Task: estimate the hybrid DFT (HSE06) result for the boron-manganese pair (B(Si)–Mn(i)) in diamond cubic Si (charge 0, spin 2, about Cs symmetry, nucleus: Si with 4 Si at 2.35 to 2.42 Å and 1 Mn at 2.81 Å, 2.81 Å from the atom with the most spin, mean of 2 alike) (remark: the isotropic part lacks core polarization).
Answer: ²⁹Si HFC A_xx (principal value of smallest magnitude) -3.83 MHz, intermediate-magnitude principal value of the ²⁹Si hyperfine tensor -4.85 MHz and largest-magnitude principal value of the ²⁹Si hyperfine tensor -5.74 MHz

Task: estimate the hybrid DFT (HSE06) result for chlorine at the carbon position (Cl(C)) in 3C-SiC (3C polytype, charge +2, spin 1/2, about Td symmetry, nucleus: Si with 4 C at 1.87 to 1.90 Å, 3.13 Å from the atom with the most spin, mean of 12 alike) (remark: the cell is far too small for this state; the isotropic part lacks core polarization).
Answer: ²⁹Si HFC A_xx (principal value of smallest magnitude) -0.40 MHz, intermediate-magnitude principal value of the ²⁹Si hyperfine tensor -0.52 MHz and largest-magnitude principal value of the ²⁹Si hyperfine tensor -2.67 MHz

Q: What does hybrid DFT (HSE06) give for As on Si's site in beta-Si3N4 [P63/m] (charge 0, spin 1/2, about Cs symmetry, nucleus: Si with 4 N at 1.73 Å, 3.13 Å from the atom with the most spin) (remark: this charge is never the stable one; the isotropic part lacks core polarization)?
A: The ²⁹Si HFC A_xx (principal value of smallest magnitude) is -16.1 MHz, the intermediate-magnitude principal value of the ²⁹Si hyperfine tensor is -16.2 MHz and the largest-magnitude principal value of the ²⁹Si hyperfine tensor is -20.7 MHz.

Task: estimate the hybrid DFT (HSE06) result for the germanium-hydrogen pair (Ge(Si)–H(i)) in low quartz (SiO2) (charge 0, spin 1/2, about C1 symmetry, nucleus: Si with 4 O at 1.60 to 1.61 Å, 3.21 Å from the atom with the most spin) (remark: this charge is never the stable one; the isotropic part lacks core polarization).
Answer: ²⁹Si HFC A_xx (principal value of smallest magnitude) -12.8 MHz, intermediate-magnitude principal value of the ²⁹Si hyperfine tensor -13.1 MHz and largest-magnitude principal value of the ²⁹Si hyperfine tensor -17.9 MHz